Computed values

The band of the Si-O stretch of OH bonded to Hf and Si (one mode per cell) at the reacting site before the step O-HfBr3* + NH3 → O-HfBr2(NH2)* + HBr (earlier: HfBr4 binds at O-H and loses Br as HBr) on OH-terminated α-cristobalite SiO2(101) with 4.9 single Si-OH groups per nm² (1.6 nm² supercell) was studied in DFT-PBEsol (remark: such values missed their lab check in r2SCAN+rVV10; less sure, as it couples to atoms that were held), where its ν̃_harm equals 804 cm⁻¹. The band of the umbrella of CH3 bonded to C (mixed with the wag of CH2 bonded to C and N; 2 modes per cell) at the reacting site before the step O-SiH2(NEt2)* + H2O → O-SiH2(OH)* + HNEt2 (earlier: SiH2(NEt2)2 binds at O-H and loses NEt2 as HNEt2) on a-InGaZnO4 with 6.9 surface OH sites per nm² (1.2 nm² supercell) was studied in r2SCAN+rVV10 (remark: such values missed their lab check in r2SCAN+rVV10; one small patch, and a learned potential made the glass), where its intensity-weighted band centre (harmonic) equals 1391 cm⁻¹.